The reaction Si-CH3 + HCl → Si-Cl + CH4 of one molecule with one Si-CH3 bond in Si27C18O45H54 model of porous organosilicate glass (SiCOH) with two methyls for every three silicon atoms (site selected as typical, Si–C distance 1.83 Å, first shell of 3 O and 1 C for the attacked Si, 3 H and 1 Si for the leaving C, Si–C–neighbor angles 110°, 110°, 112°) was studied in transition-state theory on r2SCAN+rVV10 (remark: not checked against measurements; the glass is a bond-switching model; no tunnelling or back reaction), where its log10 of the prefactor in s⁻¹ (including the zero-point term, 25 °C) equals 12.6, its log10 of the rate constant in s⁻¹ (once the molecule is beside the bond, 400 °C) equals -2.8, its log10 of the rate per bond in s⁻¹ (in equilibrium with the gas at 1 bar, 400 °C) equals -7.1, its log10 of the prefactor in s⁻¹ (including the zero-point term, 400 °C) equals 12.3, its log10 of the rate constant in s⁻¹ (once the molecule is beside the bond, 900 °C) equals 3.5 and its log10 of the rate per bond in s⁻¹ (in equilibrium with the gas at 1 bar, 900 °C) equals -1.6.
The reaction Si-CH3 + HCl → Si-Cl + CH4 of one molecule with one Si-CH3 bond in amorphous Si36N22C28H54 (SiCN:H, [H] = 39 at.%) (single typical site, bond length 1.87 Å, first shell of target Si: 4 C, of leaving C: 3 H and 1 Si, angles to the bond at C: 111°, 111°, 112°) was studied in transition-state theory on r2SCAN+rVV10 (remark: not checked against measurements; the glass is a bond-switching model; a higher saddle may lie on the way; no tunnelling or back reaction), where its log10 of the prefactor in s⁻¹ (including the zero-point term, 25 °C) equals 13.3, its log10 of the rate constant in s⁻¹ (once the molecule is beside the bond, 400 °C) equals -2.0, its log10 of the rate per bond in s⁻¹ (in equilibrium with the gas at 1 bar, 400 °C) equals -4.9, its log10 of the prefactor in s⁻¹ (including the zero-point term, 400 °C) equals 13.1, its log10 of the rate constant in s⁻¹ (once the molecule is beside the bond, 900 °C) equals 4.4 and its log10 of the rate per bond in s⁻¹ (in equilibrium with the gas at 1 bar, 900 °C) equals -0.2.